First-principles data

Crystal, Space group, System, Theory, Remark, Result
AlB2-type MnB2, No. 191, "substitutional lithium impurity at the manganese site, 1 in 8", DFT (PBEsol), not the ground state, D(E) averaged from about 0.4 eV below to about 0.4 eV above E_F 0.329 states/eV per atom; spin polarization ratio near the Fermi energy 0.40 %; net spin magnetization integrated over the cell 11.79 Bohr magnetons; largest local spin magnetic moment μ_spin 2.029 Bohr magnetons
In2GaAl3Sb6, No. 6, "neutral oxygen interstitial, 24-atom cell", r2SCAN meta-GGA, -, largest displacement of a host atom 0.523 Å
Fe5Al6, No. 12, "substitutional cobalt impurity at the iron site (8-fold site), 1 in 15", PET-OMat-S (machine-learned potential), -, ΔE_sub -0.65 eV
SrPdSb, No. 109, "(100)-oriented surface, 4.5 Å film", HSE06 hybrid DFT, doubtful, D(E) averaged from about 0.2 eV below to about 0.2 eV above E_F 0.397 states/eV per atom